Compound & Space group & Method & Result \\
\hline
RbKNpF$_6$ & P$\bar{3}$1c, No. 163 & hybrid DFT (HSE06) & calculated direct gap E$_g$^dir 4.19 eV \\
YHfNi$_2$As$_2$ & P6$_3$/mmc, No. 194 & DFT (r2SCAN) & principal EFG component V$_{zz}$ at the Ni site -0.59 ×10²¹ V/m²; Ni quadrupolar asymmetry parameter η$_Q$ 0.00; Ni NQCC (absolute value) 2.31 MHz; highest-frequency Ni NQR line 1.15 MHz; principal EFG component V$_{zz}$ at the As site -1.43 ×10²¹ V/m²; As quadrupolar asymmetry parameter η$_Q$ 0.00 \\
Hf2S & P-3m1 & DFT (r2SCAN) & lightness in the CIE L*a*b* color space 76; CIELAB a* -5; b* coordinate in CIELAB colour space -1; chroma in the CIE L*a*b* colour space 5 \\
CrCo$_2$Ni & R$\bar{3}$m, No. 166 & DFT (r2SCAN) & avg. Bader vol. (Cr) 9.9 Å³; avg. Bader vol. (Co) 11.4 Å³; avg. Bader vol. (Ni) 11.7 Å³ \\
Na2YRhO4 & P2/m & r²SCAN shifted to the HSE06 gap & refractive index at 589 nm for light polarized nearly perpendicular to the ab plane 2.00; refractive index at 589 nm in a direction 5° from the a axis 2.14; refractive index at 589 nm for light polarized along b 2.26 \\
Hf$_2$MoAg & P4/mmm, No. 123 & DFT (r2SCAN) & V/N 18.9 A^3/atom \\
Sr2Pd4AuGe3 & P-4m2 & DFT (r2SCAN) & per-atom electron population of the occupied Ge(4p) states 3.0; occupied Ge 4p band centre relative to E$_F$ -3.05 eV \\
MgIrAs & P$\bar{6}$2m, No. 189 & DFT (r2SCAN) & Re ε$_r$ at 633 nm wavelength 4.8; imaginary part of the relative permittivity at 633 nm 14 \\
YMgNi & P$\bar{6}$2m, No. 189 & DFT (r2SCAN) & modulus of rigidity 18.8 GPa; Young's modulus (Y) 51.9 GPa; Poisson's coefficient ν 0.38; theoretical density 4.75 g/cm3; bulk modulus B 71.1 GPa; universal anisotropy index A^U 0.35 \\
La$_3$PdIn$_5$ & P$\bar{6}$2m, No. 189 & DFT (r2SCAN) & reflectivity for light of wavelength 450 nm 54 %; reflectivity for light of wavelength 550 nm 56 %; reflectivity for light of wavelength 633 nm 58 %; reflectivity for light of wavelength 650 nm 59 % \\
LaAu$_3$Zn$_2$ & Cmcm, No. 63 & DFT (r2SCAN) & interband contribution to ε$_2$ at 0.5 eV 93; interband contribution to ε$_2$ at 0.75 eV 70; interband contribution to ε$_2$ at 1 eV 41; interband contribution to ε$_2$ at 1.25 eV 32; interband contribution to ε$_2$ at 1.5 eV 20; interband contribution to ε$_2$ at 2 eV 17 \\
Y$_4$SbSe$_2$ & Cmcm, No. 63 & r²SCAN+rVV10 & elastic stiffness constant C$_{11}$ 118 GPa; elastic stiffness constant C$_{12}$ 58.6 GPa; elastic stiffness constant C$_{13}$ 57.4 GPa; elastic stiffness constant C$_{22}$ 99.9 GPa; elastic stiffness constant C$_{23}$ 63.5 GPa; elastic stiffness constant C$_{33}$ 102 GPa \\